Compound & Space group & Case & Theory & Density of states within about 0.2 eV of the Fermi energy [states/eV per atom] \\
\hline
rhombohedral Ti$_2$RhC(11$\bar{2}$0) surface & R$\bar{3}$m & 8.9 Å film & SCAN+rVV10 & 0.619 \\
CoAu3Al6 & P3m1 & - & r2SCAN & 0.185 \\